{"formula": "subsurface interstitial B under the Ru(10-10) surface", "case": "1.4 B atoms/nm², most stable site 2.15 to 4.3 Å deep", "xc": "rev-vdW-DF2", "vertical offset of B above the highest atoms of the clean substrate [Å]": -3.76, "d_min(B–Ru) [Å]": 2.02, "Bader effective charge of B [e]": -0.01}